1. TlPbLaBr6 (P-31c): r²SCAN + spin-orbit coupling valence spin splitting 0.00 meV, valence spin splitting coefficient α 0.00 eV Å, conduction spin splitting 0.00 meV, conduction spin splitting coefficient α 0.00 eV Å
2. BaSr6Ir (C2/c): DFT (r2SCAN) log moment slope with log volume -0.81, hydrostatic bulk modulus 11.8 GPa
3. tetragonal Zn<sub>3</sub>Rh<sub>4</sub>Nb (P4/mmm, no. 123): DFT (r2SCAN) reflectance (450 nm) 56 %, reflectance (550 nm) 56 %, reflectance (633 nm) 52 %, reflectance (650 nm) 52 %
4. Zn2InTaN4 (Pmn21): DFT (r2SCAN) field gradient Vzz (Zn) 0.73 ×10²¹ V/m², field gradient's asymmetry (Zn) 0.99, quadrupole coupling size (Zn) 2.15 MHz, highest NQR line (Zn) 0.570 MHz, field gradient Vzz (In) -4.86 ×10²¹ V/m², field gradient's asymmetry (In) 0.43
5. La2Ir5Cu5 (Pmmm): DFT (r2SCAN) plasma frequency 3.47 eV, rms Fermi velocity 3.72 ×10⁵ m/s, resistivity times mean free path 17.1 ×10⁻¹⁶ Ω m², lowest plasma frequency 2.41 eV, highest plasma frequency 4.18 eV, resistivity times mean free path along best axis 13.7 ×10⁻¹⁶ Ω m²
6. tetragonal PdZr<sub>2</sub>Sc (I4/mmm, no. 139): DFT (r2SCAN) formation energy -0.38 eV per atom
7. NiZn3 (P63/mmc): DFT (r2SCAN) plasma frequency 7.29 eV, rms Fermi velocity 8.22 ×10⁵ m/s, resistivity times mean free path 8.08 ×10⁻¹⁶ Ω m², lowest plasma frequency 6.81 eV, highest plasma frequency 8.17 eV, resistivity times mean free path along best axis 6.81 ×10⁻¹⁶ Ω m²
8. monoclinic Fe<sub>2</sub>Ca<sub>2</sub>Si<sub>2</sub>C (C2/m, no. 12): DFT (r2SCAN) field gradient Vzz (Si) 4.35 ×10²¹ V/m², field gradient's asymmetry (Si) 0.58, field gradient Vzz (C) -3.38 ×10²¹ V/m², field gradient's asymmetry (C) 0.32
9. tetragonal WTi<sub>2</sub>Ge<sub>2</sub> (P4/mbm, no. 127): DFT (r2SCAN) plasma frequency 2.42 eV, rms Fermi velocity 3.40 ×10⁵ m/s, resistivity times mean free path 30.1 ×10⁻¹⁶ Ω m², lowest plasma frequency 2.37 eV, highest plasma frequency 2.45 eV, resistivity times mean free path along best axis 29.1 ×10⁻¹⁶ Ω m²
10. trigonal Zn<sub>2</sub>LaAs<sub>2</sub> (P-3m1, no. 164): DFT (r2SCAN) electrons per atom (filled shells, As 4s) 1.6, band centre from the Fermi level (filled shells, As 4s) -11.90 eV, electrons per atom (filled shells, As 4p) 4.3, band centre from the Fermi level (filled shells, As 4p) -3.78 eV
11. tetragonal Pt<sub>2</sub>TiMgSr (I-4m2, no. 119): DFT (r2SCAN) interband ε2 (0.5 eV) 62, interband ε2 (0.75 eV) 41, interband ε2 (1 eV) 27, interband ε2 (1.25 eV) 16, interband ε2 (1.5 eV) 18, interband ε2 (2 eV) 15
12. tetragonal OsFr<sub>4</sub>O<sub>4</sub> (I4/m, no. 87): r²SCAN+rVV10 mean Bader basin volume (Fr) 36.5 Å³, mean Bader basin volume (Os) 21.9 Å³, mean Bader basin volume (O) 15.4 Å³
13. triclinic C<sub>11</sub>H<sub>8</sub>FeN<sub>4</sub>O<sub>7</sub> (P-1, no. 2): r²SCAN+rVV10 gap slope with pressure 16.4 meV/GPa, calculated gap slope with log volume -0.27 eV, calculated least direct gap slope with log volume -0.20 eV, log moment slope with log volume -0.21, hydrostatic bulk modulus 16.2 GPa
14. cubic Sn<sub>3</sub>Mg<sub>8</sub>Si (Pm-3m, no. 221): r²SCAN shifted to the HSE06 gap direct absorption at 589 nm 5.7 per μm, efficiency of an ideal solar cell 0.5 μm thick by direct absorption 2.8 %
15. tetragonal AuPdY (I4mm, no. 107): DFT (r2SCAN) field gradient Vzz (Y) -0.44 ×10²¹ V/m², field gradient's asymmetry (Y) 0.00, field gradient Vzz (Pd) -4.95 ×10²¹ V/m², field gradient's asymmetry (Pd) 0.00, quadrupole coupling size (Pd) 79.0 MHz, highest NQR line (Pd) 23.7 MHz
16. monoclinic Cr<sub>2</sub>CoCeO<sub>8</sub> (Cm, no. 8): r²SCAN+U shifted to the HSE06 gap refractive index at long wavelengths 2.26, electronic permittivity 5.09, refractive index at 589 nm 2.79, birefringence at long wavelengths 0.215, birefringence at 589 nm 0.636, onset of direct absorption at 1 per μm 1.91 eV